Simulation summary

Formula & Space group & Method & Remark & Mixing energy relative to Tl$_4$C$_2$TeSe and Tl$_4$C$_2$TeS in the R3m structure [meV per atom] \\
\hline
Tl8C4Te2SeS & R3m & HSEsol & doubtful: it includes the strain energy of another functional's geometry & 2.039 \\